First-principles data

Cu3Ti3O8 in P4332
functional: r²SCAN
mean atomic volume: 10.7 Å³ per atom

LaNi2Si2 in I4/mmm
functional: r²SCAN
mean atomic volume: 16.3 Å³ per atom